DFT results

According to WC, ordered Sc0.75In0.25N (#221) (pressure: 5 GPa) has a computed E_g of 0.37 eV.
According to HSE, the Sr-Nb-Pt compound SrNb2Pt2 (#139) has a computed E_g of 0.00 eV.